First-principles data

β-Ga2O3 in C2/m, no. 12, Ga-site Tc, charge +2, spin 1, on the Ga site with 6 O at a mean 2.00 Å, about C1 symmetry, nucleus: Ga with 6 O at 1.91 to 2.16 Å, 3.14 Å from the atom with the most spin / r²SCAN on HSE06 geometries / ⁶⁹Ga quadrupolar coupling constant CQ 13.4 MHz / Voronoi spin population of the atom 0.010 electrons
gas-phase dissociation Pt(CO)3(NMe3)⁺ → Pt(CO)2(NMe3) + CO⁺ / ωB97M-V//ωB97X-D3(BJ) (remark: not checked against measurements) / dissociation energy at 0 K 7.71 eV
bare hexagonal La2O3(0001), ordered monolayer of the carboxylic acid C9H18O2 (R-COOH → RCOO* + H*, R = octyl, H* on a surface anion), 3.74 molecules per nm², 2 per cell / rev-vdW-DF2 (remark: this kind of calculation missed its lab check; such tilts were far too large; includes a rearrangement of the surface) / tail tilt ⟨θ⟩ from the surface normal 53 degrees
amorphous Si3N4 bearing fluorine and NH in a rearranged geometry, one impact of a neutral 15 eV Ar atom, incident along the surface normal, on a trajectory passing 1.77 Å from the H atom 0.7 Å above the top and 1.30 Å from the N atom at the top, substrate at 0 K, depth measured down from the topmost host atom, negative above it / r²SCAN molecular dynamics (remark: one trajectory, not a mean; a learned potential made the glass) / instantaneous penetration depth of the projectile at 55.3 fs -0.20 Å / instantaneous penetration depth of the projectile at 76.3 fs -0.28 Å / instantaneous penetration depth of the projectile at 118.3 fs -0.87 Å / instantaneous penetration depth of the projectile at 137.8 fs -1.32 Å / instantaneous penetration depth of the projectile at 157.3 fs -1.83 Å / instantaneous penetration depth of the projectile at 196.3 fs -2.87 Å
reaction [Co(C3H4N2)2(H2O)4]²⁺ ⇌ [Co(C3H4N2)2(OH)(H2O)3]⁺ + H⁺ in aqueous solution, ligand, in any protonation state: pyrazole / PBE0-D3(BJ)/SMD//B3LYP-D4 with no outer waters and a literature proton hydration energy (remark: the same calculation in ωB97M-V/SMD missed its lab check; the method's mean absolute error on like measurements is 4.1 log units) / pKa (25 °C) 11.7
In-Ga-Zn oxide (amorphous, 3:2:1 metal atomic ratio), O atom (neighbours Ga at 1.86 Å (which has 4 O), Ga at 1.98 Å (5 O), In at 2.18 Å (6 O), In at 2.26 Å (5 O); 3.97 Å from the defect) at an O vacancy (charge 0; the missing O was bonded to 2 In and 1 Ga; nearest metals In at 1.7 Å, In at 1.9 Å, Ga at 2.6 Å, Ga at 3.1 Å and Ga at 3.4 Å) / r²SCAN with a full core hole (remark: such values missed their lab check; a learned potential made the glass) / oxygen K-edge absorption threshold shift ΔE relative to the same atom in the absence of the defect -0.18 eV / centre-of-gravity shift of the O K-edge absorption spectrum with respect to the same atom in the defect-free cell -0.04 eV
amorphous Ga-Zn mixed oxide with a molar Ga-to-Zn ratio of 1:2, O atom (of a hydroxyl; neighbours Zn at 1.91 Å (which has 4 O), Zn at 1.96 Å (4 O); H at 0.984 Å; 0.98 Å from the defect) at interstitial H (charge +1; as a hydroxyl; nearest metals Zn at 2.3 Å, Zn at 2.4 Å, Ga at 2.5 Å, Zn at 2.8 Å and Zn at 3.0 Å) / r²SCAN with half a core hole (remark: such values missed their lab check; a learned potential made the glass) / oxygen K-edge absorption threshold shift ΔE relative to the same atom in the absence of the defect 1.94 eV / centre-of-gravity shift of the O K-edge absorption spectrum with respect to the same atom in the defect-free cell 1.67 eV
silicon (100) surface (2×1) whose dimers each carry one hydrogen atom and one OH group, with all the groups on the same side of the row, Cl atom (bonded to In; one of 3 alike) of intact adsorbed InCl3, areal coverage of 0.85 per square nanometer / HSE06 ΔSCF on r²SCAN+rVV10 geometries (remark: not checked against measurements; the surface is metastable, as it has a lower form; less sure, as electrons probably drifted into a level that the hole pulls down) / Cl 2p3/2 BE shift (reference: Cl attached to In in InCl3 vapor) -2.19 eV